Relaxed structures from a DFT study of a free-standing (001) film of 6 cation layers cut from antipolar orthorhombic (Pbca) ZrO2; indexed on a 10.1 × 5.3 × 5.1 Å cell, bare, doped with 1 Si for Zr per 53 Å² cell

They can include metastable forms, forms that only their symmetry keeps from distorting, and reference structures, such as a clean host or a free molecule. Many lattices were held, and may come from another functional. Learned potentials proposed many of the starting structures, and made any amorphous part.

A film (48 O, 1 Si and 23 Zr atoms), relaxed in r2SCAN+rVV10:
72
Lattice="5.2627 0 0 0 10.0684 0 0 0 29.1" pbc="T T F"
O 4.09 0.015 7.008
O 1.459 5.063 7.01
O 1.727 1.955 7.715
O 4.361 3.119 7.731
Zr 5.134 1.35 8.162
Zr 2.499 3.722 8.162
Zr 0.295 6.091 8.241
Zr 2.923 9.054 8.234
O 1.857 7.236 8.761
O 4.486 7.909 8.755
O 3.853 5.276 9.305
O 1.223 9.867 9.3
O 3.772 0.281 9.521
O 1.142 4.788 9.521
O 0.444 2.1 10.221
O 3.069 2.962 10.218
Zr 2.262 1.183 10.735
Zr 4.892 3.877 10.727
Zr 2.4 6.23 10.676
Zr 5.025 8.907 10.671
O 0.555 7.132 11.258
O 3.197 7.995 11.28
O 3.891 0.237 11.976
O 1.269 4.814 11.973
O 3.788 5.291 11.958
O 1.151 9.837 11.956
O 1.861 2.093 12.715
O 4.481 2.962 12.682
Zr 0.091 6.219 13.205
Zr 2.719 8.934 13.243
Zr 0.027 1.169 13.261
Zr 2.679 3.882 13.256
O 1.91 7.114 13.733
O 4.531 7.998 13.808
O 3.763 0.275 14.5
O 1.143 4.817 14.506
O 3.913 5.275 14.508
O 1.23 9.874 14.506
O 0.498 2.167 15.226
O 3.159 3.002 15.271
Zr 2.373 6.221 15.685
Zr 2.304 1.223 15.771
Zr 4.98 3.933 15.835
Zr 4.952 8.91 15.795
O 3.038 8.089 16.14
O 0.546 7.105 16.221
O 3.88 0.389 16.982
O 1.267 4.887 17.027
O 1.135 9.925 17.029
O 3.766 5.314 17.104
O 1.843 2.177 17.8
O 4.54 3.041 18.045
Zr 0.112 6.314 18.226
O 4.517 8.102 18.231
Zr 2.733 8.998 18.164
Zr 0.02 1.117 18.381
Zr 2.619 3.951 18.388
O 1.757 7.394 19.042
O 3.748 0.269 19.529
O 1.103 4.811 19.525
O 1.291 9.826 19.563
O 3.893 5.568 19.721
O 3.111 3.015 20.353
O 0.523 1.984 20.457
Zr 4.988 3.805 20.555
Zr 2.351 1.095 20.719
Zr 1.311 8.181 20.999
Si 3.826 6.225 21.287
O 4.735 7.574 21.257
O 2.351 6.652 21.726
O 2.053 9.738 22.037
O 4.54 5.006 22.092

A film (48 O, 1 Si and 23 Zr atoms), relaxed in r2SCAN+rVV10:
72
Lattice="5.2627 0 0 0 10.0684 0 0 0 29.1" pbc="T T F"
O 1.664 5.042 7.023
O 4.291 10.057 7.02
O 1.931 1.932 7.728
O 4.562 3.099 7.722
Zr 0.073 1.332 8.17
Zr 2.707 3.699 8.173
Zr 3.126 9.031 8.249
Zr 0.496 6.065 8.252
O 2.053 7.214 8.784
O 4.686 7.882 8.775
O 4.059 5.254 9.319
O 1.424 9.843 9.309
O 3.976 0.258 9.534
O 1.346 4.769 9.537
O 0.642 2.085 10.214
O 3.277 2.945 10.219
Zr 2.46 1.169 10.735
Zr 5.097 3.862 10.745
Zr 2.599 6.206 10.692
Zr 5.232 8.884 10.683
O 0.77 7.128 11.307
O 3.404 7.969 11.299
O 4.095 0.216 11.996
O 1.46 4.81 11.994
O 3.989 5.279 11.978
O 1.358 9.815 11.965
O 2.049 2.08 12.673
O 4.687 2.942 12.686
Zr 2.927 8.903 13.241
Zr 0.249 1.147 13.262
Zr 2.874 3.864 13.262
Zr 0.295 6.201 13.253
O 2.106 7.117 13.823
O 4.715 7.971 13.85
O 1.35 4.798 14.539
O 4.099 5.258 14.538
O 1.461 9.823 14.529
O 3.983 0.218 14.553
O 0.702 2.084 15.17
O 3.335 2.926 15.158
Zr 2.517 1.135 15.821
Zr 5.16 3.833 15.761
Zr 2.559 6.22 15.777
Zr 5.149 8.92 15.82
O 0.709 7.065 16.251
O 3.366 7.952 16.389
O 4.015 0.21 17.112
O 1.542 4.704 17.13
O 3.91 5.148 17.116
O 1.312 9.909 17.09
O 1.979 2.309 17.621
O 4.392 2.894 17.594
Si 2.87 3.755 17.814
Zr 0.204 6.26 18.2
Zr 0.149 1.252 18.374
Zr 2.873 8.963 18.478
O 2.062 7.042 18.715
O 4.73 8.016 18.791
O 2.99 4.175 19.387
O 1.252 9.879 19.56
O 3.831 0.474 19.661
O 0.441 5.289 19.921
O 0.614 2.374 20.132
Zr 4.32 3.876 20.834
Zr 2.163 6.475 20.765
O 3.126 8.313 20.798
Zr 5.073 8.947 20.887
Zr 2.032 1.187 20.994
O 0.666 7.368 21.633
O 3.359 2.424 21.765
O 3.427 5.352 21.779
O 0.739 0.218 22.08

A film (48 O, 1 Si and 23 Zr atoms), relaxed in r2SCAN+rVV10:
72
Lattice="5.2627 0 0 0 10.0684 0 0 0 29.1" pbc="T T F"
O 1.712 5.046 6.99
O 4.345 10.06 7.004
O 1.982 1.937 7.692
O 4.61 3.101 7.704
Zr 0.128 1.337 8.147
Zr 2.753 3.705 8.144
Zr 0.543 6.076 8.215
Zr 3.177 9.042 8.234
O 2.103 7.225 8.743
O 4.731 7.891 8.768
O 4.106 5.261 9.27
O 1.473 9.851 9.293
O 4.025 0.27 9.527
O 1.395 4.784 9.498
O 0.697 2.096 10.175
O 3.322 2.958 10.21
Zr 2.654 6.222 10.647
Zr 2.501 1.175 10.723
Zr 5.152 3.87 10.705
Zr 0.013 8.906 10.677
O 0.828 7.147 11.274
O 3.452 7.981 11.294
O 1.517 4.834 11.944
O 4.045 5.291 11.919
O 1.402 9.831 11.944
O 4.141 0.241 12.012
O 2.072 2.09 12.648
O 4.761 2.965 12.662
Zr 2.927 3.867 13.197
Zr 0.338 6.225 13.198
Zr 2.983 8.893 13.244
Zr 0.294 1.154 13.277
O 2.134 7.129 13.838
O 4.789 7.989 13.81
O 1.37 4.787 14.478
O 4.106 5.295 14.463
O 1.501 9.855 14.461
O 4.037 0.187 14.599
O 3.433 2.883 15.033
O 0.81 2.097 15.286
Zr 5.155 3.888 15.646
Zr 2.613 1.118 15.803
Zr 2.569 6.175 15.787
Zr 0.048 8.88 15.835
O 0.731 7.009 16.283
O 3.463 7.867 16.325
O 1.637 9.75 16.939
O 3.912 5.003 17.044
O 1.288 4.601 17.078
O 4.298 0.15 17.19
O 3.358 2.288 17.651
Zr 0.126 6.149 18.266
Si 4.435 1.266 18.425
Zr 2.784 8.795 18.398
Zr 2.6 4.012 18.557
O 2.011 6.934 18.67
O 4.677 7.918 18.738
O 0.51 2.057 18.883
O 3.861 5.305 19.525
O 1.235 9.635 19.485
O 3.711 0.392 19.615
O 1.095 4.826 19.765
O 3.171 2.897 20.248
Zr 1.647 1.286 20.618
Zr 5.164 8.723 20.784
Zr 2.436 6.373 20.875
O 3.193 8.184 20.887
Zr 4.684 4.055 21.052
O 0.595 6.96 21.358
O 0.692 2.722 21.642
O 0.716 0.083 21.88
O 3.454 5.183 22.11

A film (48 O, 1 Si and 23 Zr atoms), relaxed in r2SCAN+rVV10:
72
Lattice="5.2627 0 0 0 10.0684 0 0 0 29.2" pbc="T T F"
O 1.47 4.87 7.038
O 4.126 9.9 7.022
O 1.762 1.762 7.784
O 4.397 2.928 7.763
Zr 5.157 1.155 8.192
Zr 2.534 3.542 8.186
Zr 2.949 8.868 8.247
Zr 0.323 5.909 8.276
O 1.899 7.05 8.757
O 4.514 7.732 8.771
O 3.876 5.093 9.321
O 1.249 9.675 9.338
O 3.797 0.095 9.527
O 1.177 4.592 9.551
O 3.09 2.78 10.229
O 0.446 1.891 10.293
Zr 2.29 1.003 10.738
Zr 4.915 3.701 10.742
Zr 2.418 6.062 10.694
Zr 5.041 8.705 10.705
O 0.546 6.906 11.175
O 3.202 7.817 11.296
O 3.888 0.064 11.941
O 1.261 4.657 12.041
O 3.798 5.114 11.966
O 1.197 9.66 12.003
O 4.494 2.806 12.664
O 1.846 1.993 12.775
Zr 0.021 0.99 13.128
Zr 0.079 6.071 13.183
Zr 2.726 3.769 13.307
Zr 2.785 8.754 13.333
O 1.901 6.918 13.645
O 4.723 7.984 13.584
O 3.797 0.271 14.421
O 3.917 5.255 14.539
O 1.172 4.713 14.704
O 1.175 10.038 14.675
O 3.388 2.843 15.116
O 3.081 8.13 15.452
Zr 2.318 6.267 15.689
Zr 4.931 8.946 15.795
Zr 2.477 1.16 15.881
Zr 4.899 3.964 16.053
O 0.896 2.351 16.429
O 0.654 7.294 16.463
O 4.167 0.433 16.869
O 3.693 5.478 17.074
O 1.083 5.067 17.437
O 1.55 9.852 17.389
O 3.856 2.899 17.648
O 3.88 8.148 17.86
Zr 5.186 6.658 18.432
Si 2.626 9.087 18.394
Zr 5.021 1.381 18.518
Zr 2.582 4.183 18.541
O 1.28 2.706 19.226
O 3.288 0.211 19.28
O 1.708 7.981 19.27
O 4.193 5.167 19.485
O 0.613 0.352 20.087
O 4.011 2.518 20.241
O 1.633 5.198 20.156
O 4.587 7.514 20.442
Zr 2.297 1.424 20.839
Zr 0.149 3.866 20.95
Zr 3.198 6.193 21.178
Zr 0.944 8.655 21.152
O 1.378 2.774 21.97
O 2.272 9.909 21.98
O 1.84 7.211 22.138
O 4.272 4.934 22.178

A film (48 O, 1 Si and 23 Zr atoms), relaxed in r2SCAN+rVV10:
72
Lattice="5.2627 0 0 0 10.0684 0 0 0 29.2" pbc="T T F"
O 1.417 5.026 7.016
O 4.046 10.037 7.002
O 1.687 1.918 7.712
O 4.317 3.081 7.708
Zr 5.092 1.314 8.15
Zr 2.464 3.685 8.162
Zr 0.248 6.047 8.247
Zr 2.881 9.01 8.23
O 1.807 7.195 8.778
O 4.442 7.863 8.752
O 3.811 5.235 9.305
O 1.179 9.823 9.288
O 3.732 0.238 9.513
O 1.103 4.75 9.534
O 0.4 2.064 10.198
O 3.032 2.925 10.206
Zr 2.217 1.146 10.713
Zr 4.851 3.84 10.728
Zr 2.343 6.193 10.687
Zr 4.988 8.86 10.662
O 0.506 7.096 11.286
O 3.151 7.956 11.272
O 1.114 9.792 11.944
O 3.853 0.195 11.972
O 1.206 4.787 12.008
O 3.738 5.254 11.954
O 1.82 2.045 12.658
O 4.45 2.916 12.664
Zr 0.015 1.119 13.242
Zr 2.639 3.838 13.238
Zr 2.69 8.893 13.22
Zr 0.025 6.171 13.252
O 1.847 7.084 13.764
O 4.46 7.954 13.803
O 3.758 0.19 14.521
O 3.832 5.221 14.488
O 1.214 9.788 14.514
O 1.134 4.738 14.589
O 0.527 2.07 15.14
O 3.166 2.89 15.139
Zr 2.277 6.231 15.685
Zr 2.318 1.127 15.796
Zr 4.908 3.771 15.752
Zr 4.948 8.897 15.812
O 0.312 6.939 16.068
O 2.961 8.03 16.262
O 3.923 0.292 17.03
O 3.73 5.351 17.002
O 1.166 9.879 17.073
O 1.141 5.2 17.41
O 1.918 2.278 17.617
O 4.584 2.995 17.636
Si 5.041 6.222 17.7
O 4.709 7.784 18.145
Zr 2.865 8.9 18.305
Zr 0.126 1.196 18.376
Zr 2.8 3.928 18.452
O 4.537 5.478 19.236
O 1.46 9.961 19.503
O 4 0.156 19.563
O 2.186 7.532 19.605
O 0.942 2.263 20.137
O 3.674 2.881 20.058
O 1.955 4.844 20.102
Zr 0.098 4.112 20.525
Zr 2.572 1.175 20.656
Zr 3.247 6.371 21.095
Zr 1.013 8.509 21.146
O 4.434 7.958 21.276
O 4.439 4.954 21.963
O 1.87 0.059 22.074
O 1.816 7.06 22.198

A film (48 O, 1 Si and 23 Zr atoms), relaxed in r2SCAN+rVV10:
72
Lattice="5.2627 0 0 0 10.0684 0 0 0 29" pbc="T T F"
O 1.507 4.895 6.987
O 4.311 10.003 6.981
O 4.383 3.062 7.437
O 1.883 1.786 7.583
Zr 5.251 1.411 8.079
Zr 2.616 3.601 8.131
Zr 0.399 6.029 8.101
Zr 2.959 9.222 8.153
O 1.805 7.431 8.381
O 4.297 7.839 8.942
O 3.98 5.234 9.02
O 1.28 9.942 9.335
O 3.857 0.385 9.475
O 1.287 5.055 9.606
O 0.598 2.35 9.97
O 3.239 2.968 10.041
Zr 2.785 6.559 10.152
Zr 2.314 1.325 10.722
Zr 5.082 9.125 10.676
Zr 4.959 4.019 10.842
O 0.808 7.361 11.219
O 3.308 8.143 11.262
O 3.387 5.253 11.599
O 3.932 0.36 11.979
O 1.213 9.983 11.975
O 0.737 5.16 12.339
O 1.77 2.355 12.496
O 4.436 2.978 12.543
Si 0.605 6.741 12.765
Zr 2.675 4.095 13.236
Zr 2.886 8.904 13.172
Zr 0.103 1.301 13.306
O 4.745 7.709 13.51
O 1.952 7.086 13.667
O 1.435 9.795 14.443
O 3.989 0.024 14.47
O 3.915 5.169 14.504
O 1.361 4.633 14.7
O 3.386 2.71 14.991
O 0.681 2.035 15.175
Zr 5.034 3.865 15.733
Zr 5.201 8.781 15.724
Zr 2.49 1.083 15.758
Zr 2.494 6.048 15.784
O 3.35 7.897 16.223
O 0.7 7.024 16.356
O 4.045 0.136 17.004
O 1.285 9.739 16.993
O 3.895 5.163 17.061
O 1.369 4.694 17.158
O 1.991 1.998 17.679
O 4.568 2.828 17.672
Zr 2.927 8.805 18.226
Zr 0.153 1.099 18.287
Zr 0.307 6.117 18.32
Zr 2.776 3.753 18.374
O 2.129 7.032 18.794
O 4.73 7.899 18.78
O 1.416 9.713 19.445
O 4.053 5.197 19.507
O 3.958 0.141 19.655
O 1.347 4.738 19.786
O 0.716 2.107 20.177
O 3.345 2.759 20.268
Zr 2.26 0.944 20.729
Zr 4.902 3.919 20.802
Zr 0.039 8.673 20.817
Zr 2.69 6.297 20.859
O 0.828 6.916 21.269
O 3.455 8.073 21.296
O 3.737 4.958 22.019
O 1.073 10.021 21.963

A film (48 O, 1 Si and 23 Zr atoms), relaxed in r2SCAN+rVV10:
72
Lattice="5.2627 0 0 0 10.0684 0 0 0 28.9" pbc="T T F"
O 4.257 0.005 6.985
O 1.637 5.082 6.983
O 1.892 1.961 7.645
O 4.529 3.117 7.662
Zr 0.048 1.356 8.118
Zr 2.677 3.717 8.117
Zr 0.473 6.087 8.224
Zr 3.102 9.051 8.214
O 4.663 7.899 8.749
O 2.034 7.239 8.774
O 1.4 9.866 9.247
O 4.033 5.27 9.27
O 3.951 0.262 9.521
O 1.323 4.786 9.499
O 0.615 2.098 10.132
O 3.248 2.951 10.143
Zr 5.219 8.907 10.642
Zr 2.413 1.184 10.695
Zr 5.058 3.861 10.69
Zr 2.583 6.231 10.656
O 0.763 7.154 11.283
O 3.445 7.957 11.335
O 1.435 4.836 11.948
O 3.97 5.289 11.916
O 1.336 9.815 11.9
O 4.057 0.24 12.029
O 1.978 2.116 12.573
O 4.624 2.945 12.606
Zr 2.827 3.866 13.203
Zr 0.257 6.206 13.182
Zr 0.226 1.156 13.267
Zr 2.959 8.948 13.25
O 2.108 7.159 13.763
O 4.788 7.986 14.028
O 4.022 5.271 14.442
O 1.574 9.945 14.369
O 1.288 4.878 14.478
O 4.123 0.058 14.741
O 0.636 2.205 15.042
O 3.255 2.88 15.083
Si 5 8.733 15.631
Zr 5.024 3.894 15.721
Zr 2.45 6.308 15.678
Zr 2.345 1.165 15.77
O 0.705 7.361 16.205
O 3.523 8.115 16.31
O 0.607 9.83 16.69
O 3.826 5.329 16.946
O 1.286 4.91 16.953
O 3.454 0.455 17.325
O 1.645 2.197 17.568
O 4.42 2.969 17.603
Zr 5.166 1.148 18.232
Zr 2.631 3.861 18.213
Zr 0.17 6.189 18.22
Zr 2.917 8.815 18.3
O 1.996 7.071 18.73
O 4.659 7.936 18.844
O 1.301 9.805 19.301
O 3.909 5.27 19.405
O 1.177 4.775 19.604
O 3.886 0.122 19.792
O 3.18 2.803 20.052
O 0.526 2.14 20.156
Zr 2.128 1.008 20.63
Zr 4.756 3.926 20.647
Zr 2.572 6.29 20.811
Zr 5.222 8.683 20.822
O 0.734 6.907 21.262
O 3.389 8.012 21.29
O 3.585 4.895 21.917
O 1.058 10.028 21.901

A film (48 O, 1 Si and 23 Zr atoms), relaxed in r2SCAN+rVV10:
72
Lattice="5.2627 0 0 0 10.0684 0 0 0 29" pbc="T T F"
O 1.66 5.28 7.005
O 4.189 0.144 7.07
O 1.847 2.151 7.63
O 4.512 3.268 7.69
Zr 0.024 1.494 8.137
Zr 2.661 3.873 8.114
Zr 0.499 6.257 8.275
Zr 3.143 9.157 8.353
O 4.752 8.041 8.812
O 2.079 7.372 8.88
O 1.376 10.053 9.195
O 4.062 5.412 9.311
O 1.338 4.916 9.516
O 3.966 0.363 9.684
O 0.592 2.254 10.1
O 3.236 3.085 10.17
Zr 2.325 1.335 10.646
Zr 5.042 4.01 10.662
Zr 2.611 6.323 10.729
Zr 0.104 9.011 10.76
O 0.836 7.191 11.365
O 3.608 7.975 11.362
O 1.828 9.704 11.675
O 1.391 4.797 11.972
O 3.935 5.269 11.975
O 4.709 0.374 12.305
O 1.713 2.039 12.619
O 4.518 2.892 12.643
Si 0.173 1.607 13.173
Zr 0.215 6.181 13.244
Zr 2.749 3.872 13.27
Zr 2.877 8.886 13.255
O 2.031 7.081 13.837
O 4.618 7.86 13.898
O 1.305 9.722 14.435
O 1.198 4.748 14.509
O 3.956 5.169 14.486
O 3.746 0.098 14.606
O 0.434 1.997 14.806
O 3.132 2.851 15.119
Zr 2.308 1.023 15.697
Zr 5.054 8.9 15.704
Zr 4.956 3.788 15.766
Zr 2.406 6.175 15.771
O 0.606 7.074 16.343
O 3.253 7.905 16.389
O 1.256 4.73 17.031
O 3.797 5.159 16.997
O 1.164 9.807 17.014
O 3.887 0.204 17.082
O 1.763 2.087 17.574
O 4.457 2.839 17.634
Zr 0.023 1.102 18.335
Zr 2.642 3.774 18.289
Zr 0.172 6.146 18.257
Zr 2.825 8.823 18.278
O 1.986 7.05 18.806
O 4.625 7.911 18.834
O 3.913 5.221 19.449
O 1.295 9.741 19.473
O 3.844 0.137 19.738
O 1.2 4.736 19.678
O 0.592 2.113 20.211
O 3.216 2.76 20.159
Zr 4.762 3.922 20.725
Zr 2.14 0.949 20.77
Zr 2.555 6.284 20.832
Zr 5.187 8.648 20.855
O 0.706 6.882 21.301
O 3.34 8.039 21.315
O 3.59 4.916 21.965
O 0.971 10.005 21.995
